Calculated properties

| Compound | Space group | Method | Shear modulus G [GPa] | Modulus of elasticity [GPa] |
|---|---|---|---|---|
| Fe3WC | P4/mmm, tetragonal | r2SCAN | 117 | 302 |
| CrTi5B9 | Cmcm, orthorhombic | r2SCAN | 241.6 | 546 |
| SnInAu2ScTh | P3m1, trigonal | r2SCAN | 44 | 113 |
| Be2MgN2 | P-3m1, trigonal | r2SCAN | 182 | 418 |
| Ni9Ge | P4/m | r2SCAN | 89 | 235 |
| MoFeF6 | R-3, rhombohedral | r2SCAN+U | 29 | 65 |
| Heusler AlVFe2 | - | r2SCAN | 164 | 401 |
| Mn4Sm2Ba2O11 | Ibam, orthorhombic | r2SCAN | 83 | 207 |
| Nb8NiSi2Te8 | I222, orthorhombic | r2SCAN+rVV10 | 27 | 66 |
| CuPd5V4 | P4/m, tetragonal | r2SCAN | 71 | 186 |
| Mo3GeSi5 | P-4m2, tetragonal | r2SCAN | 187.2 | 433 |
| Re4Cu3CaO12 | Im-3, cubic | r2SCAN+U | 88 | 234 |
| Li2HfTeO6 | R3 | r2SCAN+rVV10 | 104 | 251 |
| K2BC3N3 | Fdd2, orthorhombic | r2SCAN | 9 | 23 |
| Be8MgC3N2 | I-4m2, tetragonal | r2SCAN+rVV10 | 170 | 393 |
| Y4N2Se2S | C2/m, monoclinic | r2SCAN | 43 | 110 |
| Sc4Fe3CuSn4 | Pm | r2SCAN | 45 | 115 |
| OsFeO4 | P2/c, monoclinic | r2SCAN | 56 | 152 |
| VNb4Te4 | Cm, monoclinic | r2SCAN | 30 | 75 |
| CrAl3C3 | R3m | PBEsol | 68 | 180 |
| NiV2H6 | Immm, orthorhombic | r2SCAN | 60 | 157 |
| delta-rubidium triiodoplumbate | - | r2SCAN+rVV10 | 6 | 17 |
| ordered Ba0.5Ca0.5B2C2 | P4/nbm, tetragonal | r2SCAN | 94 | 228 |
| Ba3Sr4Hf6V2As2O17 | I4/mmm | r2SCAN | 86 | 214 |